Calculations on Cr replacing Si (Cr_{Si}) in keatite silica with the study of a defect in DD-RSH-CAM (with r2SCAN's lattice and size correction) yield a defect's donor level by DD-RSH-CAM, below the conduction-band bottom of 8.72 eV, a defect's acceptor level by DD-RSH-CAM, above the valence-band top of 5.93 eV and a defect's deepest level by DD-RSH-CAM, from the nearer band edge of 5.02 eV. Calculations on intermetallic Li4Pd3Ga (Immm) with r²SCAN yield a shear modulus of 28 GPa and a Young's modulus of 74 GPa. With r2SCAN+rVV10, we obtain for LaMgGa4 (P6/mmm) a net magnetic moment of 0.00 μB per atom. With r2SCAN+U, we obtain for BaCr2O4 (barium chromium oxide) (Pmmn) a bulk modulus of 129 GPa. With r2SCAN+rVV10, we obtain for hcp yttrium (P6_3/mmc) (treated as non-magnetic) a formation energy of 0.04 eV per atom. With r2SCAN+rVV10, we obtain for intermetallic Sc3Cu (Pnma) a calculated band gap of 0.00 eV. With r2SCAN+rVV10, we obtain for Ge1 Se6 Si2 (Fdd2) a shear modulus of 14 GPa and a Young's modulus of 34 GPa. With r²SCAN, we obtain for Th2S3-type Ti2O3 (Pnma) a density of 5.30 g/cm³, an energy above competing phases of -20 meV/atom and a cohesive energy of 6.74 eV/atom. Experiment gives Ti2O3 (R-3c) a density of 4.56 g/cm³ and a cohesive energy of 6.666 eV per atom. With r²SCAN, we obtain for the (0001) surface of Mg2ZrN2 (P-3m1) (remark: on (0001), next to Mg) a barrier to splitting gaseous H2 in r2SCAN of 0.665 eV, an energy of H2's fragments side by side in r2SCAN of -1.49 eV and a transition-state energy for splitting H2 in r2SCAN of 0.67 eV. With r²SCAN, we obtain for MgZn4S5 (magnesium zinc sulfide) (P3m1) a density of 3.67 g/cm³, an energy above competing phases of 18 meV/atom and a cohesive energy of 3.34 eV/atom. Calculations on ScHf2N2 (scandium hafnium nitride) (Immm) with r²SCAN yield a net magnetic moment of 0.00 μB per atom. With r²SCAN, we obtain for an Al4 Cu4 Mo1 O32 S7(20-1) slab (Cm) a surface energy of 0.44 J/m².